Computed values

formula & symmetry & system & method & remark & phonon MFP Λ at κ_cum/κ_L = 50% [nm] \\
\hline
monoclinic zirconium(IV) oxide & #14 & Sb-on-Zr substitution, +1 charge state, 1 × 10²⁰ defects per cm³, at 300 K within the relaxation time approximation, excluding scattering by free carriers & HSE06 (partly with r2SCAN force constants) + T-matrix and Boltzmann transport & the same calculation in r2SCAN missed its lab check on dopants that give free carriers; the defect's scattering is probably a little low; the host's anharmonic force constants fit less well than usual & 21 \\